Simulation summary

clean (111) facet of Cu, Co(CO)3(NO) adsorbed on a full inhibitor layer of butanethiol (bound by BuSH → C4H9S* + ½ H2; 6.1 per nm²), less one molecule per cell,, 1.48 nm² supercell | transition-state theory on r2SCAN+rVV10 (remark: not checked against measurements; with estimated vibrations) | log10 of the rate constant of molecular desorption in s⁻¹ (150 °C) 12.3
bare TiN(100), reaction [C6H6N]* + TiI4 → I* + [C6H6N]TiI3* at a full inhibitor layer of aniline (bound by aniline → C6H6N* + ½ H2; 4.5 per nm²), 1.78 nm² cell | r2SCAN+rVV10 (remark: not checked against measurements; a product has no bond to the surface, and might desorb; other bonds change too) | reaction energy (from the separated reactants to the adsorbed products) 0.11 eV
hydroxylated m-ZrO₂(-111) surface (4.5 bridging OH/nm²), reaction MoCl5 → MoCl4* + Cl* at a full inhibitor layer of trimethoxy(propyl)silane (bound by Si(nPr)(OMe)3 + H* → SiC5H13O2* + CH4O; 2.3 per nm²), less one molecule per cell,, 1.33 nm² supercell | HSE06-D3(BJ)//r2SCAN+rVV10 (remark: not checked against measurements; in the adsorbed product the ligand only bridges to the surface; other bonds change too) | reaction energy (from the separated reactants to the adsorbed products) -3.43 eV
a-MoO₃ surface (4.1 OH nm⁻²) representing the native oxide of molybdenum, reaction [C2H3O2]* + Ru(EtCp)2 → EtCp* + [C2H3O2]Ru(EtCp)* (Ru(EtCp)2 = bis(ethylcyclopentadienyl)ruthenium) at a full inhibitor layer of acetic acid (bound by AcOH + OH* → C2H3O2* + H2O; 4.1 per nm²), less one molecule per cell,, 1.46 nm² supercell | HSE06-D3(BJ)//r2SCAN+rVV10 (remark: not checked against measurements; a structure isn't fully relaxed; one patch of a glass that a learned potential made; the reference layer relaxed to a lower form) | reaction energy (from the separated reactants to the adsorbed products) 1.28 eV